crystal & system & functional & remark & result \\
\hline
(2×2)-O_hcp/Ru(0001) at θ_O = 0.25 & C atom (bonded to 3 H and Si; C-Si 1.87 Å) of intact adsorbed SiMe3(NMe2), coverage 0.99 per nm² & r2SCAN ΔSCF on r2SCAN+rVV10 geometries & its lab check passed, but had no case like this & Fermi-referenced C 1s XPS binding energy calibrated to a single measured peak 283.78 eV \\
Si(100)-(2×1), with one H on each dimer atom & C atom (in C12H30HfN3; bonded to 3 H and C; one of 6 alike) of the adsorbed product of the step Si-H* + Hf(NEt2)4 → Si-Hf(NEt2)3* + HNEt2, coverage 0.85 per nm² & PBEsol ΔSCF on r2SCAN+rVV10 geometries & its lab check passed, but had no case like this; the product may have lower forms & C 1s BE (vs. E$_{vac}$ of the adsorbate-free surface, one-point calibration to experiment) 289.86 eV \\
clean RuAl(110) & C atom (in C8H12Pt; bonded to 3 H and Pt) of reacted Pt(MeCp)Me3 (split into C8H12Pt (on Al and Ru), CH3 (on Al and Ru) and H (on Ru)), coverage 1.00 per nm² & RPBE ΔSCF on r2SCAN+rVV10 geometries & its lab check passed, but had no case like this; other products may be lower & Fermi-referenced C 1s XPS binding energy calibrated to a single measured peak 283.37 eV \\
hydroxylated monoclinic HfO2(-111), with 2.3 terminal OH and 2.3 bridging OH per nm² & C atom (bonded to 2 H and 2 C; one of 2 alike) of intact adsorbed tricarbonyl(1,3-cyclohexadiene)ruthenium, coverage 0.76 per nm² & r2SCAN ΔSCF on r2SCAN+rVV10 geometries & its lab check passed, but had no case like this & C 1s BE (vs. E$_{vac}$ of the adsorbate-free surface, one-point calibration to experiment) 290.48 eV \\
dried amorphous SiO$_{2}$ surface with strained, exposed Si and a free OH density of 1.4 nm⁻² & C atom (in C4H10O3P; bonded to 2 H, C and P) of reacted BuPO3H2 (split into C4H10O3P (on Si) and H (on O)), coverage 0.69 per nm² & HSE06 ΔSCF on r2SCAN+rVV10 geometries & its lab check passed, but had no case like this; one small patch, and a learned potential made the glass; the surface is metastable, as it has a lower form; other products may be lower & C 1s BE (vs. E$_{vac}$ of the adsorbate-free surface, one-point calibration to experiment) 291.17 eV \\
adsorbate-free Ir (111) facet & C atom (in C8H13Pt; bonded to 3 H and C) of the adsorbed product of the step Pt(MeCp)Me3 → Pt(MeCp)Me2* + Me*, coverage 0.98 per nm² & PBEsol ΔSCF on r2SCAN+rVV10 geometries & its lab check passed, but had no case like this; the product may have lower forms & Fermi-referenced C 1s XPS binding energy calibrated to a single measured peak 284.34 eV \\
bare W(110) & C atom (in C6H6N; bonded to H and 2 C, and to 2 W of the surface) of the adsorbed product of the step aniline → NHPh* + H* (aniline dissociates at a bond to H), coverage 0.88 per nm² & RPBE ΔSCF on r2SCAN+rVV10 geometries & its lab check passed, but had no case like this; the product may have lower forms & Fermi-referenced C 1s XPS binding energy calibrated to a single measured peak 284.48 eV \\
gaseous (tert-butylimido)tris(dimethylamido)tantalum (Ta(NtBu)(NMe2)3) & C atom (bonded to 3 H and N; one of 6 alike), isolated molecule & HSE06 ΔSCF on r2SCAN+rVV10 geometries & its lab check passed, but lacked some of these elements & vacuum-referenced C 1s core-level binding energy calibrated against one experimental peak 290.82 eV; C 1s BE shift from C with 4 bonded H neighbors in CH$_{4}$ vapor -0.02 eV \\
a-Al$_{2}$O$_{3}$ with OH coverage of 7.2 nm⁻² & C atom (bonded to 3 H and Ga; one of 3 alike) of intact adsorbed GaMe3, coverage 0.90 per nm² & r2SCAN ΔSCF on r2SCAN+rVV10 geometries & its lab check passed, but had no case like this; one small patch, and a learned potential made the glass; the surface is metastable, as it has a lower form; a bond of the surface opens & C 1s BE (vs. E$_{vac}$ of the adsorbate-free surface, one-point calibration to experiment) 288.17 eV \\
Mo(110), with half a layer of O in threefold hollows (2×1) & C atom (in CO; bonded to O, and to 2 Mo of the surface) of reacted Mo(CO)6 (split into C5MoO5 (on Mo and O) and CO (on Mo)), coverage 0.89 per nm² & RPBE ΔSCF on r2SCAN+rVV10 geometries & its lab check passed, but had no case like this; other products may be lower & Fermi-referenced C 1s XPS binding energy calibrated to a single measured peak 285.10 eV \\
gaseous N,N'-diisopropylformamidine (HiPr-fmd) & C atom (bonded to 3 H and C; the higher in binding energy of 2 such; one of 2 alike), isolated molecule & RPBE ΔSCF on r2SCAN+rVV10 geometries & - & vacuum-referenced C 1s core-level binding energy calibrated against one experimental peak 290.19 eV; C 1s BE shift from C with 4 bonded H neighbors in CH$_{4}$ vapor -0.65 eV \\
bare a-InGaZnO$_{4}$ surface & C atom (in C4H10Ga; bonded to 2 H, C and Ga; C-C 1.53 Å, C-Ga 1.99 Å) of reacted GaEt3 (split into C4H10Ga (on O) and C2H5 (on Ga)), coverage 0.86 per nm² & r2SCAN ΔSCF on r2SCAN+rVV10 geometries & its lab check passed, but had no case like this; one small patch, and a learned potential made the glass; other products may be lower & C 1s BE (vs. E$_{vac}$ of the adsorbate-free surface, one-point calibration to experiment) 289.31 eV \\
adsorbate-free Co (0001) facet & C atom (in C2H5; bonded to 2 H and C, and to 3 Co of the surface) of reacted EtI (split into C2H5 (on Co) and I (on Co)), coverage 1.19 per nm² & PBEsol ΔSCF on r2SCAN+rVV10 geometries & its lab check passed, but had no case like this; other products may be lower & Fermi-referenced C 1s XPS binding energy calibrated to a single measured peak 284.31 eV \\
gaseous N,N'-diisopropylacetamidine (HiPr-amd) & C atom (bonded to H, N and 2 C; C-N 1.46 Å, C-C 1.52 to 1.53 Å), isolated molecule & r2SCAN ΔSCF on r2SCAN+rVV10 geometries & - & vacuum-referenced C 1s core-level binding energy calibrated against one experimental peak 291.30 eV; C 1s BE shift from C with 4 bonded H neighbors in CH$_{4}$ vapor 0.46 eV; C 1s binding-energy shift excluding final-state relaxation, relative to C coordinated to 4 H in gaseous CH$_{4}$ 1.45 eV; core-hole screening part of the C 1s CLS relative to C coordinated to 4 H in an isolated CH$_{4}$ molecule -0.99 eV \\
gaseous 1-isopropylcyclopentadiene (iPrCpH) & C atom (bonded to 3 C), isolated molecule & PBEsol ΔSCF on r2SCAN+rVV10 geometries & - & vacuum-referenced C 1s core-level binding energy calibrated against one experimental peak 289.97 eV; C 1s BE shift from C with 4 bonded H neighbors in CH$_{4}$ vapor -0.87 eV \\